Simulation summary

CH₂NH₂_ads on nickel (111) by rev-vdW-DF2 → shortest bond from adsorbate C to surface Ni 1.95 Å, shortest bond from adsorbate N to surface Ni 1.97 Å, C-H bond length within the adsorbate 1.10 Å, C-N bond length within the adsorbate 1.47 Å, N-H bond length within the adsorbate 1.02 Å